At the MACE-MPA-0 (machine-learned potential) level, MgGe2ZnO4 [Cmmm] (remark: doubtful: the cell and its end members may not have kept one structure) shows a formation energy referenced to the Cmmm phases of Mg3ZnO4 and Ge3ZnO4 of 93.52 meV per atom.